Calculated properties

| compound | case | theory | remark | bond cleavage energy at 0 K [eV] |
|---|---|---|---|---|
| the gas-phase dissociation SnF4(PH3) → SnF3(PH3) + F | - | ωB97M-V//ωB97X-D3(BJ) | not checked against measurements | 4.67 |
| gas-phase dissociation Al(OEt)2 → Al(OEt) + OEt | - | PBE0-D3(BJ)//ωB97X-D3(BJ) | not checked against measurements; a structure keeps a stray imaginary mode | 2.61 |
| gas-phase dissociation MoO2(Me-amd)2 → MoO2(Me-amd) + Me-amd | Me-amd: N,N'-dimethylacetamidinato | PBE0-D3(BJ)//ωB97X-D3(BJ) | not checked against measurements | 2.72 |
| gas-phase dissociation Zn(OiPr) → Zn + OiPr | - | r2SCAN-D4//ωB97X-D3(BJ) | not checked against measurements | 1.36 |
| reaction AlF2I(g) → AlFI(g) + F(g) | - | CCSD(T)//ωB97X-D3(BJ) | not checked against measurements | 6.61 |
| gas-phase dissociation VMe4 → VMe3 + CH3 | - | r2SCAN-D4//ωB97X-D3(BJ) | not checked against measurements | 2.34 |
| gas-phase dissociation NbMe5 → NbMe4 + CH3 | - | B2GP-PLYP-D3(BJ)//ωB97X-D3(BJ) | not checked against measurements | 1.95 |
| gas-phase FeBr homolysis to Fe and Br | - | ωB97M-V//ωB97X-D3(BJ) | not checked against measurements; includes a large, rough spin-orbit shift; a ground state's spin is unsure | 2.66 |
| reaction SiOCl2(g) → SiOCl(g) + Cl(g) | - | r2SCAN-D4//ωB97X-D3(BJ) | not checked against measurements | 4.24 |
| reaction CH2FCHF(g) → CH2FCH(g) + F(g) | parent molecule: 1,2-difluoroethyl radical | ωB97M-V//ωB97X-D3(BJ) | not checked against measurements; a ground state's spin is unsure | 5.26 |
| gas-phase dissociation YCl2(NEtMe) → YCl(NEtMe) + Cl | - | ωB97M-V//ωB97X-D3(BJ) | not checked against measurements | 5.43 |
| gas-phase dissociation AlBr3(PMe3) → AlBr3 + PMe3 | - | PBE0-D3(BJ)//ωB97X-D3(BJ) | not checked against measurements | 1.74 |
| Mn(OAc)2 → Mn(OAc) + OAc (gas phase) | - | PBE0-D3(BJ)//ωB97X-D3(BJ) | not checked against measurements | 4.61 |
| Co(CO)2(NO)(OH2) → Co(CO)(NO)(OH2) + CO (gas phase) | - | r2SCAN-D4//ωB97X-D3(BJ) | not checked against measurements | 1.60 |
| WCl2(OH) → WCl2 + OH (gas phase) | - | B2GP-PLYP-D3(BJ)//ωB97X-D3(BJ) | not checked against measurements; a ground state's spin is unsure | 4.91 |
| the gas-phase dissociation Ir(dmae)2 → Ir(dmae) + dmae | dmae: 2-dimethylaminoethoxo | B2GP-PLYP-D3(BJ)//ωB97X-D3(BJ) | not checked against measurements | 5.93 |